DFT (r2SCAN) gives Cu2ZnTiS4 [I-42m] a Cu-site Vzz of -1.09 ×10²¹ V/m², an asymmetry parameter of the electric field gradient at Cu of 0.00, a modulus of the copper nuclear quadrupole coupling e²Qq/h of 5.78 MHz, a highest Cu NQR frequency of 2.89 MHz, a Zn-site Vzz of 1.08 ×10²¹ V/m² and an asymmetry parameter of the electric field gradient at Zn of 0.00.